Simulation summary

| compound | symmetry | theory | result |
|---|---|---|---|
| NbSbF10 | P-1 | r2SCAN+rVV10 | modulus of the antimony nuclear quadrupole coupling e²Qq/h 121 MHz; highest zero-field quadrupole resonance frequency of the Sb nuclei 33.6 MHz |
| Hf2Pd2AlSb | I-42d | DFT (r2SCAN) | modulus of the aluminum nuclear quadrupole coupling e²Qq/h 0.895 MHz; highest zero-field quadrupole resonance frequency of the Al nuclei 0.269 MHz; EFG V_zz (Sb) 1.87 ×10²¹ V/m²; η of the EFG at Sb 0.00; modulus of the antimony nuclear quadrupole coupling e²Qq/h 24.6 MHz; highest zero-field quadrupole resonance frequency of the Sb nuclei 7.37 MHz |